Simulation summary

At the DFT-r2SCAN level, rhombohedral Cu3Ga2Zn [R3m] shows a calculated density of 7.83 g/cc, an E_hull (compound itself excluded from the hull) of 59 meV/atom, a cohesive energy of 3.20 eV atom⁻¹ and an electronic DOS g(E_F) of 0.26 per eV per atom.
At the DFT-HSE06 level, trigonal AlBe8LiMg2N8 [P312] shows a calculated density of 3.08 g/cc and an E_hull (compound itself excluded from the hull) of 15 meV/atom.